Computed values

| compound | space group | method | total magnetic moment per atom [Bohr magnetons per atom] |
|---|---|---|---|
| LiTlMoO4 | Cm | DFT (r2SCAN) | 0.0 |
| calcium cyanamide | #166 | DFT (r2SCAN) | 0.0 |